- gaseous SbH2(NEt2), name: (diethylamido)dihydridoantimony: B2GP-PLYP-D3(BJ)//ωB97X-D3(BJ) (remark: not checked against measurements) vertical ionization energy 8.02 eV
- gaseous PdCl2(cod), name: dichloro(1,5-cyclooctadiene)palladium: PBE0-D3(BJ)//ωB97X-D3(BJ) (remark: not checked against measurements) vertical ionization energy 8.79 eV, adiabatic ionization energy 8.38 eV, E(neutral) − E(anion) with both at the neutral equilibrium geometry 1.21 eV, adiabatic EA with rearrangement of the anion 1.86 eV, vertical detachment energy of the rearranged negative ion 3.19 eV
- gaseous Mg(NH2)(NHtBu), name: amido(tert-butylamido)magnesium: PBE0-D3(BJ)//ωB97X-D3(BJ) (remark: not checked against measurements) vertical ionization energy 7.54 eV, adiabatic ionization energy 7.32 eV, adiabatic electron affinity 0.34 eV, anion vertical detachment energy 0.93 eV
- gaseous Nb(NtBu)Cl, name: (tert-butylimido)chloroniobium: CCSD(T)//ωB97X-D3(BJ) (remark: not checked against measurements) vertical ionization energy 6.95 eV, adiabatic ionization energy 6.77 eV, E(neutral) − E(anion) with both at the neutral equilibrium geometry 1.13 eV
- gaseous PdCp(allyl), name: (allyl)(cyclopentadienyl)palladium: CCSD(T)//ωB97X-D3(BJ) (remark: not checked against measurements) vertical ionization energy 7.24 eV, adiabatic ionization energy 6.98 eV, adiabatic EA with rearrangement of the anion 0.32 eV, vertical detachment energy of the rearranged negative ion 1.22 eV
- gaseous Ti(MeCp)H3, name: trihydrido(methylcyclopentadienyl)titanium: PBE0-D3(BJ)//ωB97X-D3(BJ) (remark: not checked against measurements) vertical ionization energy 9.26 eV, IP_ad (cation rearranges during geometry optimization) 7.53 eV, E(neutral) − E(anion) with both at the neutral equilibrium geometry 0.66 eV, adiabatic electron affinity 1.10 eV, anion vertical detachment energy 1.38 eV
- gaseous Mg(tBu)2, name: bis(tert-butyl)magnesium: PBE0-D3(BJ)//ωB97X-D3(BJ) (remark: not checked against measurements) vertical ionization energy 6.96 eV, adiabatic ionization energy 6.56 eV, adiabatic electron affinity 0.52 eV, anion vertical detachment energy 0.88 eV
- gaseous AsMe2(NHtBu), name: (tert-butylamino)dimethylarsine: PBE0-D3(BJ)//ωB97X-D3(BJ) (remark: not checked against measurements) vertical ionization energy 8.12 eV, adiabatic ionization energy 7.25 eV
- gaseous PdCp2, name: bis(cyclopentadienyl)palladium: ωB97M-V//ωB97X-D3(BJ) (remark: not checked against measurements; a ground state's spin is unsure) vertical ionization energy 6.31 eV, E(neutral) − E(anion) with both at the neutral equilibrium geometry 0.72 eV, adiabatic EA with rearrangement of the anion 1.42 eV
- gaseous TiF4(NCMe), name: (acetonitrile)tetrafluorotitanium: CCSD(T)//ωB97X-D3(BJ) (remark: not checked against measurements) vertical ionization energy 13.68 eV, IP_ad (cation rearranges during geometry optimization) 11.21 eV, E(neutral) − E(anion) with both at the neutral equilibrium geometry 0.02 eV
- gaseous LaCl3(thf), name: trichloro(tetrahydrofuran)lanthanum: PBE0-D3(BJ)//ωB97X-D3(BJ) (remark: not checked against measurements) vertical ionization energy 10.01 eV, adiabatic ionization energy 9.27 eV, adiabatic electron affinity 0.57 eV, anion vertical detachment energy 1.14 eV
- gaseous RhCp(vtms)(CO), name: carbonyl(cyclopentadienyl)(vinyltrimethylsilane)rhodium: B2GP-PLYP-D3(BJ)//ωB97X-D3(BJ) (remark: not checked against measurements) vertical ionization energy 7.43 eV, adiabatic ionization energy 7.03 eV, adiabatic electron affinity 0.28 eV, anion vertical detachment energy 1.14 eV